Calculated properties

compound & symmetry & system & functional & energy relative to the P3m1 structure [meV/atom] \\
\hline
2H-SiC & P63mc & started as wurtzite & r2SCAN & 3.37 \\
zinc-blende SiGe & - & - & PET-OMat-S (machine-learned potential) & 1.10 \\